Computed values

In4PtIr2Sr in #123 | r2SCAN | D_calc: 10.47 g/cm3 | energy relative to the most stable decomposition products: 11 meV atom⁻¹ | cohesion energy: 4.40 eV/atom | DOS at E_F: 0.49 per eV per atom